When La$_2$Pd$_4$Zn$_3$ intermetallic [Cmce] is calculated with r²SCAN, the volume is 18.9 Å³ per atom.
We ran r²SCAN on Al$_3$Ga$_5$SiO$_{14}$ [R3] and found that its volume is 9.8 Å³ per atom.